Compound & Space group & System & Theory & Remark & Result \\
\hline
Cu$_2$Ni$_3$Co & P2/m, #10 & - & MACE-MPA-0 (machine-learned potential) & without LO-TO splitting & highest-frequency Γ mode without LO–TO splitting 257 cm-1 \\
AgBa$_2$N & R3m, #160 & - & PET-MAD-S 1.6+D3(BJ) (machine-learned potential) & - & volume 28.2 A^3/atom \\
IrNi & R-3m & - & GGA-PBEsol & - & ab-plane ρ × λ 4.409 10⁻¹⁶ Ω m²; c-axis resistivity–mean free path product 3.904 10⁻¹⁶ Ω m² \\
RbLiMg3O4 & Cm & - & r²SCAN & - & electron band mass 0.39 m₀ \\
Ta2V3Re & R-3m & - & GGA-PBEsol & - & B$_0$ 245 GPa \\
AgRuZrMg & P4mm, #99 & - & HSE06 & - & theoretical band-gap energy 0.00 eV \\
AlSb & P6$_3$/mmc, #194 & +2% isotropic strain within the (0001) plane & rMS-RPBEl & doubtful & energy relative to the unstrained structure 3.423 meV per atom \\
MgCd$_4$Te$_5$ & Imm2, #44 & - & r²SCAN & - & electron band mass 0.12 m₀ \\
Ga$_2$CdSe$_3$Te & P1, #1 & - & PET-OMat-S (machine-learned potential) & - & B$_0$ 30 GPa \\
CdSr$_2$PAs & P2$_1$/m, #11 & - & HSE06 & - & formation enthalpy -0.98 eV atom⁻¹ \\
PbSnNb$_{10}$ & C2/m, #12 & - & GGA-PBEsol & doubtful: it relaxed to a cell whose proportions differ from the given one's by over 8% & B$_0$ 173 GPa \\
GaSnNaF$_6$ & P3, #143 & - & rVV10 & - & volume 13.5 A^3/atom \\